Calculated properties

## reaction Ir(C2H4)2(Cp)* + H* → Ir(C2H4)2* + CpH* on Ir(100)
harmonic transition-state theory on r²SCAN+rVV10//rev-vdW-DF2 results
remark: the same calculation in rev-vdW-DF2 missed its lab check on barriers; only an estimate, as no saddle converged
log10 of the site-normalized forward rate constant in s⁻¹ at unit coverages, 200 °C: 8.1
log10 of the site-normalized forward rate constant in s⁻¹ at unit coverages, 300 °C: 8.8
log10 of the site-normalized forward rate constant in s⁻¹ at unit coverages, 400 °C: 9.3

## surface reaction AlI3* + NiCl2* ⟶ AlClI3* + NiCl* on the Al-terminated NiAl(100) slab
harmonic transition-state theory on RPBE//rev-vdW-DF2 results
remark: close to its periodic image, so may depend on the cell's size; further bonds break past the saddle
log10 of the site-normalized forward rate constant in s⁻¹ at unit coverages, 200 °C: 4.5
log10 of the site-normalized forward rate constant in s⁻¹ at unit coverages, 300 °C: 5.8
log10 of the site-normalized forward rate constant in s⁻¹ at unit coverages, 400 °C: 6.8

## the reaction SiH2I2* → SiH2I* + I* on Si-terminated CoSi2(111) precovered with 1.3 iPr-amd per nm², 1.49 nm² cell, iPr-amd: N,N'-diisopropylacetamidinate
harmonic transition-state theory on rev-vdW-DF2 results
remark: this method missed its lab check on clean surfaces' barriers
log10 k_fwd (s⁻¹) at 200 °C: 8.6
log10 k_fwd (s⁻¹) at 300 °C: 9.1
log10 k_fwd (s⁻¹) at 400 °C: 9.6
log10 of the reverse reaction rate per site in s⁻¹ at unit coverages and 300 °C: -2.2
log10 of the reactive sticking coefficient at 300 °C, neglecting site blocking by the layer: -3.2

## surface step TiCl4* + SiCl3* → TiCl3* + SiCl4* on the Si/Ti-terminated (0001) face of Ti5Si3
harmonic transition-state theory on rev-vdW-DF2 results
remark: this method missed its lab check on barriers; the program warned about an electronic state; a much lower path may exist; only an estimate, as no saddle converged; further bonds break past the saddle
log10 of the site-normalized forward rate constant in s⁻¹ at unit coverages, 200 °C: -5.6
log10 of the site-normalized forward rate constant in s⁻¹ at unit coverages, 300 °C: -2.2
log10 of the site-normalized forward rate constant in s⁻¹ at unit coverages, 400 °C: 0.1
log10 of the reverse reaction rate per site in s⁻¹ at unit coverages and 300 °C: -1.4

## the reaction H2O* → OH* + H* on Rh(211) precovered with 1.7 acac per nm², 1.78 nm² cell, acac: acetylacetonate
harmonic transition-state theory on r²SCAN+rVV10//rev-vdW-DF2 results
remark: the same calculation in rev-vdW-DF2 missed its lab check on clean surfaces' barriers; the slab's lower magnetic state isn't used
log10 k_fwd (s⁻¹) at 200 °C: 4.5
log10 k_fwd (s⁻¹) at 300 °C: 6.0
log10 k_fwd (s⁻¹) at 400 °C: 7.0
log10 of the reverse reaction rate per site in s⁻¹ at unit coverages and 300 °C: 2.2

## reaction C6H6* → cyclo[CCHCHCHCHCH]* + H* on Si-terminated Mo5Si3(110)
harmonic transition-state theory on optB88-vdW//rev-vdW-DF2 results
remark: the same calculation in rev-vdW-DF2 missed its lab check on barriers
log10 k_fwd (s⁻¹) at 200 °C: 8.6
log10 k_fwd (s⁻¹) at 300 °C: 9.6
log10 k_fwd (s⁻¹) at 400 °C: 10.4
log10 of the reverse reaction rate per site in s⁻¹ at unit coverages and 300 °C: 3.8
reactive sticking coefficient at 300 °C (log10): -4.2

## loss of one H atom from adsorbed CH3C to the surface, forming CH2C* and H*, on Al-terminated Ni2Al3(10-11)
harmonic transition-state theory on RPBE//rev-vdW-DF2 results
log10 k_fwd (s⁻¹) at 200 °C: -0.7
log10 k_fwd (s⁻¹) at 300 °C: 1.6
log10 k_fwd (s⁻¹) at 400 °C: 3.3
log10 of the reverse reaction rate per site in s⁻¹ at unit coverages and 300 °C: 4.4

## Al(CH3)I2(ads) → Al(CH3)I(ads) + I(ads) on the Mo(110) surface
harmonic transition-state theory on optB88-vdW//rev-vdW-DF2 results
remark: the same calculation in rev-vdW-DF2 missed its lab check on barriers; a bond is so stretched that an adsorbate may be little more than its pieces; a pose with a barely broken bond is lower
log10 k_fwd (s⁻¹) at 200 °C: 11.1
log10 k_fwd (s⁻¹) at 300 °C: 11.3
log10 k_fwd (s⁻¹) at 400 °C: 11.5

## reaction Pt(CH3)2(cod)* + O* → Pt(cyclo[CH2CH2CHCHCH2CHCHCH])(CH3)2* + OH* on Pt(111), cod: 1,5-cyclooctadiene
harmonic transition-state theory on RPBE//rev-vdW-DF2 results
log10 of the site-normalized forward rate constant in s⁻¹ at unit coverages, 200 °C: 3.8
log10 of the site-normalized forward rate constant in s⁻¹ at unit coverages, 300 °C: 5.5
log10 of the site-normalized forward rate constant in s⁻¹ at unit coverages, 400 °C: 6.8

## elementary step SiH3CH3* → CH3* + SiH3* over the Si termination of NbSi2(10-12) covered by an additional 13.7 Si atoms per nm², 1.53 nm² of surface per periodic cell
harmonic transition-state theory on RPBE//rev-vdW-DF2 results
remark: the layer has a lower arrangement that the search missed; the reactant is unbound in this method, so this means little
log10 k_fwd (s⁻¹) at 200 °C: -8.5
log10 k_fwd (s⁻¹) at 300 °C: -5.1
log10 k_fwd (s⁻¹) at 400 °C: -2.7

## the reaction AlH(CH3)I* → AlHI* + CH3* on Al/Cu-terminated η2-CuAl(001) (axes b < c < a)
harmonic transition-state theory on optB88-vdW//rev-vdW-DF2 results
remark: the same calculation in rev-vdW-DF2 missed its lab check on barriers
log10 k_fwd (s⁻¹) at 200 °C: 4.6
log10 k_fwd (s⁻¹) at 300 °C: 6.0
log10 k_fwd (s⁻¹) at 400 °C: 6.9
log10 of the reverse reaction rate per site in s⁻¹ at unit coverages and 300 °C: 6.9
reactive sticking coefficient at 300 °C (log10): 0.0

## reaction AlH3(N(CH3)3)* → AlH2(N(CH3)3)* + H* on Al-terminated Al3Ti(110) precovered with 10.0 Cl per nm², 1.4 nm² of surface per periodic cell
harmonic transition-state theory on rev-vdW-DF2 results
remark: this method missed its lab check on clean surfaces' barriers; the surface itself rearranges; an adsorbed state may be short-lived; it may split as it lands; the layer has a lower arrangement that the search missed; the layer rearranges into a higher form than its reference, and a lower one may exist; may include a further rebuilding of the surface; no saddle, and the path may rise further; may be too fast, as any rise to the separated fragments isn't counted
log10 k_fwd (s⁻¹) at 200 °C: 5.8
log10 k_fwd (s⁻¹) at 300 °C: 7.1
log10 k_fwd (s⁻¹) at 400 °C: 8.0

## NH3* + F* → NH2* + HF* step on the (100) surface of HfN with mixed Hf/N termination
harmonic transition-state theory on rev-vdW-DF2 results
remark: this method missed its lab check on barriers; freeing the products takes more than this barrier; the path's real top is probably higher; only an estimate, as no saddle converged; a reactant or product has no intact minimum
log10 of the site-normalized forward rate constant in s⁻¹ at unit coverages, 200 °C: -4.7
log10 of the site-normalized forward rate constant in s⁻¹ at unit coverages, 300 °C: -1.6
log10 of the site-normalized forward rate constant in s⁻¹ at unit coverages, 400 °C: 0.5

## cyclo[C(CH3)(SiCl2)CHCHCHCH]* → (MeCp)* + SiCl2* on the Si-terminated HfSi(210) surface (axes b < c < a)
harmonic transition-state theory on RPBE//rev-vdW-DF2 results
log10 k_fwd (s⁻¹) at 200 °C: 12.9
log10 k_fwd (s⁻¹) at 300 °C: 13.1
log10 k_fwd (s⁻¹) at 400 °C: 13.1
log10 of the reverse reaction rate per site in s⁻¹ at unit coverages and 300 °C: 5.3

## reaction Ru(EtCp)2* → Ru(cyclo[C(CHCH3)CHCHCHCH])(EtCp)* + H* on Al-terminated RuAl(100) precovered with 4.3 C2H5 per nm², 1.61 nm² of surface per periodic cell
harmonic transition-state theory on optB88-vdW//rev-vdW-DF2 results
remark: the same calculation in rev-vdW-DF2 missed its lab check on clean surfaces' barriers; may be too fast, as any rise to the separated fragments isn't counted
log10 k_fwd (s⁻¹) at 200 °C: -4.9
log10 k_fwd (s⁻¹) at 300 °C: -1.9
log10 k_fwd (s⁻¹) at 400 °C: 0.3
log10 of the reactive sticking coefficient at 300 °C, neglecting site blocking by the layer: -12.7

## adsorbed PH splitting into H* and P* on the Mo/Si-terminated (110) facet of tetragonal MoSi2
harmonic transition-state theory on optB88-vdW//rev-vdW-DF2 results
remark: the same calculation in rev-vdW-DF2 missed its lab check on barriers; the saddle is mainly another motion than the bond's breaking
log10 k_fwd (s⁻¹) at 200 °C: 11.1
log10 k_fwd (s⁻¹) at 300 °C: 11.4
log10 k_fwd (s⁻¹) at 400 °C: 11.7
log10 of the reverse reaction rate per site in s⁻¹ at unit coverages and 300 °C: 4.3

## the reaction SiH3N(CH3)2* → SiH2N(CH3)2* + H* on Si-terminated IrSi(011) (axes b < a < c) precovered with 2.5 CH2CHCH2 per nm², 1.57 nm² cell
harmonic transition-state theory on RPBE//rev-vdW-DF2 results
remark: the layer rearranges into a higher form than its reference, and a lower one may exist; it may split as it lands; may be too fast, as any rise to the separated fragments isn't counted; the reactant is unbound in this method, so this means little
log10 k_fwd (s⁻¹) at 200 °C: 10.5
log10 k_fwd (s⁻¹) at 300 °C: 10.8
log10 k_fwd (s⁻¹) at 400 °C: 11.0

## the reaction Hacac* → acac* + H* on Al/Cu-terminated θ-CuAl2(101), Hacac: acetylacetone (enol), acac: acetylacetonate
harmonic transition-state theory on rev-vdW-DF2 results
remark: this method missed its lab check on barriers
log10 k_fwd (s⁻¹) at 200 °C: 11.6
log10 k_fwd (s⁻¹) at 300 °C: 12.0
log10 k_fwd (s⁻¹) at 400 °C: 12.3
log10 of the reverse reaction rate per site in s⁻¹ at unit coverages and 300 °C: 1.9
reactive sticking coefficient at 300 °C (log10): 0.0

## reaction Ru(acac)2(CO)2* + H* → Ru(acac)(CO)2* + Hacac* on Ru(10-11), Hacac: acetylacetone (enol), acac: acetylacetonate
harmonic transition-state theory on r²SCAN+rVV10//rev-vdW-DF2 results
remark: the same calculation in rev-vdW-DF2 missed its lab check on barriers; the path may rise further; the barrier may be far too high, as the path may not begin at the reactant's lowest pose; only an estimate, as no saddle converged
log10 of the site-normalized forward rate constant in s⁻¹ at unit coverages, 200 °C: -7.2
log10 of the site-normalized forward rate constant in s⁻¹ at unit coverages, 300 °C: -3.5
log10 of the site-normalized forward rate constant in s⁻¹ at unit coverages, 400 °C: -0.9
log10 of the reverse reaction rate per site in s⁻¹ at unit coverages and 300 °C: -4.8

## dissociation of adsorbed CHCHCH into adsorbed C2H2 and CH on Si/Ti-terminated C54-TiSi2(131) (axis setting a < b < c)
harmonic transition-state theory on rev-vdW-DF2 results
remark: this method missed its lab check on barriers; a much lower path may exist
log10 k_fwd (s⁻¹) at 200 °C: 0.6
log10 k_fwd (s⁻¹) at 300 °C: 2.9
log10 k_fwd (s⁻¹) at 400 °C: 4.5
log10 of the reverse reaction rate per site in s⁻¹ at unit coverages and 300 °C: 2.5

## SiHCl3* dissociation into SiHCl2* and Cl* on Si-terminated Mo3Si(110) with 14.8 preadsorbed F atoms per nm², 1.35 nm² of surface per periodic cell
harmonic transition-state theory on r²SCAN+rVV10//rev-vdW-DF2 results
remark: the same calculation in rev-vdW-DF2 missed its lab check on clean surfaces' barriers; the surface itself rearranges; the layer rearranges into a lower form than its reference; the layer has a lower arrangement that the search missed; the barrier may be too high, as the path starts above the reactants' lowest state; counts from the reactant's rearranged layer; the top may be too high, as its layer is in a higher form than the reactant's; may include a further rebuilding of the surface; a lower path may have been missed
log10 k_fwd (s⁻¹) at 200 °C: -24.3
log10 k_fwd (s⁻¹) at 300 °C: -18.1
log10 k_fwd (s⁻¹) at 400 °C: -13.7

## reaction Ti(CH3CH(CH3)O)4* → TiO(CH3CH(CH3)O)3* + CH3CHCH3* on N/Ti-terminated TiN(100)
harmonic transition-state theory on optB88-vdW//rev-vdW-DF2 results
remark: the same calculation in rev-vdW-DF2 missed its lab check on barriers
log10 k_fwd (s⁻¹) at 200 °C: 3.0
log10 k_fwd (s⁻¹) at 300 °C: 5.0
log10 k_fwd (s⁻¹) at 400 °C: 6.3
log10 of the reverse reaction rate per site in s⁻¹ at unit coverages and 300 °C: 0.3
reactive sticking coefficient at 300 °C (log10): 0.0

## the reaction SiH2I2* → SiH2I* + I* on Si-terminated tetragonal WSi2(112) precovered with 8.0 Cl per nm², 1.24 nm² cell
harmonic transition-state theory on RPBE//rev-vdW-DF2 results
remark: the surface itself rearranges; the layer rearranges into a lower form than its reference; the layer has a lower arrangement that the search missed; counts from the reactant's rearranged layer; the top may be too high, as its layer is in a higher form than the reactant's; may include a further rebuilding of the surface; no saddle, and the path may rise further; the reactant is unbound in this method, so this means little
log10 k_fwd (s⁻¹) at 200 °C: -28.1
log10 k_fwd (s⁻¹) at 300 °C: -21.1
log10 k_fwd (s⁻¹) at 400 °C: -16.1

## Rh(PF3)* → Rh* + PF3* on the Al/Rh-terminated RhAl(110) surface with 4.0 Al(CH3) nm⁻² preadsorbed, 1.01 nm² of surface per periodic cell
harmonic transition-state theory on rev-vdW-DF2 results
remark: this method missed its lab check on clean surfaces' barriers
log10 k_fwd (s⁻¹) at 200 °C: 3.4
log10 k_fwd (s⁻¹) at 300 °C: 5.1
log10 k_fwd (s⁻¹) at 400 °C: 6.3
log10 of the reverse reaction rate per site in s⁻¹ at unit coverages and 300 °C: 2.7

## ALD surface step Ni(CH2CHCH2)2* + H* → Ni(CH2CHCH2)* + CH3CHCH2* on the Ni-terminated δ-Ni2Si(100) slab (b < a < c convention)
harmonic transition-state theory on r²SCAN+rVV10//rev-vdW-DF2 results
remark: the same calculation in rev-vdW-DF2 missed its lab check on barriers; the barrier may be far too high, as the path may not begin at the reactant's lowest pose
log10 of the site-normalized forward rate constant in s⁻¹ at unit coverages, 200 °C: 3.1
log10 of the site-normalized forward rate constant in s⁻¹ at unit coverages, 300 °C: 4.8
log10 of the site-normalized forward rate constant in s⁻¹ at unit coverages, 400 °C: 6.0

## the reaction Zr(C2H4)CpCl2* → ZrCpCl2* + C2H4* on Al-terminated D023-ZrAl3(110)
harmonic transition-state theory on rev-vdW-DF2 results
remark: this method missed its lab check on barriers
log10 k_fwd (s⁻¹) at 200 °C: 11.9
log10 k_fwd (s⁻¹) at 300 °C: 12.0
log10 k_fwd (s⁻¹) at 400 °C: 12.1
log10 of the reverse reaction rate per site in s⁻¹ at unit coverages and 300 °C: 8.0

## step SiCl* + H* → HCl* + Si* on the (0001) facet of Co
harmonic transition-state theory on RPBE//rev-vdW-DF2 results
remark: the path's real top is probably higher; only an estimate, as no saddle converged
log10 of the site-normalized forward rate constant in s⁻¹ at unit coverages, 200 °C: -9.1
log10 of the site-normalized forward rate constant in s⁻¹ at unit coverages, 300 °C: -5.0
log10 of the site-normalized forward rate constant in s⁻¹ at unit coverages, 400 °C: -2.2
log10 of the reverse reaction rate per site in s⁻¹ at unit coverages and 300 °C: 9.8

## reaction H2* → 2 H* on Si-terminated PtSi(011) (axes b < a < c) precovered with 12.7 Pt per nm², 1.58 nm² of surface per periodic cell
harmonic transition-state theory on rev-vdW-DF2 results
remark: this method missed its lab check on clean surfaces' barriers; the surface itself rearranges; the layer rearranges into a lower form than its reference; it may split as it lands; the layer has a lower arrangement that the search missed; counts from the reactant's rearranged layer; the layer is metastable
log10 k_fwd (s⁻¹) at 200 °C: 13.0
log10 k_fwd (s⁻¹) at 300 °C: 13.1
log10 k_fwd (s⁻¹) at 400 °C: 13.1

## cyclo[C(CF3)CHC(CF3)OSiHO]_ads → cyclo[C(CF3)CHC(CF3)OSiO]_ads + H_ads at the copper (111) surface
harmonic transition-state theory on rev-vdW-DF2 results
remark: this method missed its lab check on barriers
log10 k_fwd (s⁻¹) at 200 °C: 9.0
log10 k_fwd (s⁻¹) at 300 °C: 9.9
log10 k_fwd (s⁻¹) at 400 °C: 10.5
log10 of the reverse reaction rate per site in s⁻¹ at unit coverages and 300 °C: 11.2

## the reaction Co(CO)3(NO)* → Co(CO)2(NO)* + CO* on Co/Si-terminated CoSi(100) precovered with 20.5 Co per nm², 1.17 nm² cell
harmonic transition-state theory on RPBE//rev-vdW-DF2 results
remark: an adsorbed state may be short-lived; it may split as it lands; may be too fast, as any rise to the separated fragments isn't counted
log10 k_fwd (s⁻¹) at 200 °C: 12.9
log10 k_fwd (s⁻¹) at 300 °C: 13.0
log10 k_fwd (s⁻¹) at 400 °C: 13.0

## the reaction AlH(Cp)* → Al(Cp)* + H* on Al/Co-terminated CoAl(110)
harmonic transition-state theory on rev-vdW-DF2 results
remark: this method missed its lab check on barriers; an adsorbate's ring lies on the surface, and has nearly left its metal
log10 k_fwd (s⁻¹) at 200 °C: 12.9
log10 k_fwd (s⁻¹) at 300 °C: 12.9
log10 k_fwd (s⁻¹) at 400 °C: 12.9

## SiCl3F(ads) → SiCl3(ads) + F(ads) on NiSi(010) (Ni/Si termination, b < a < c)
harmonic transition-state theory on rev-vdW-DF2 results
remark: this method missed its lab check on barriers; only an estimate, as no saddle converged
log10 k_fwd (s⁻¹) at 200 °C: 8.6
log10 k_fwd (s⁻¹) at 300 °C: 9.2
log10 k_fwd (s⁻¹) at 400 °C: 9.6
log10 of the reverse reaction rate per site in s⁻¹ at unit coverages and 300 °C: 0.3
reactive sticking coefficient at 300 °C (log10): -4.0